Simulation summary

PbSb2O6 (P-31m) by r2SCAN+rVV10+SOC → hole mass (harmonic mean over directions) 0.669 m_e
AlGa2O6Sc (#8), ε_biax = +1.5% in the (100) plane by LDA (remark: doubtful) → hole mass (harmonic mean over directions) 2.694 m_e
O3SnZn (#12) by GGA-PBEsol (remark: doubtful) → hole mass (harmonic mean over directions) 2.857 m_e
AlB5N3P3 (#187) by LDA → hole mass (harmonic mean over directions) 0.193 m_e
Zn6SSe5 (P3m1) by AM05 → hole mass (harmonic mean over directions) 0.320 m_e, shear modulus (Hill average) 25.31 GPa, Young's modulus (Hill average) 67.94 GPa, elastic constant C11 106.4 GPa, elastic constant C12 57.67 GPa
chalcopyrite CdSiAs2 (I-42d) by GGA-PBE → hole mass (harmonic mean over directions) 0.078 m_e
KAu3S2 (C2/m) by GGA-PBE → hole mass (harmonic mean over directions) 1.997 m_e
AsBr6Cs2Rb (#225), ε_biax = +0.5% in the (001) plane by GGA-PBEsol → hole mass (harmonic mean over directions) 1.012 m_e, energy relative to the unstrained cell 0.184 meV/atom, mean in-plane stress, positive in tension 0.197 GPa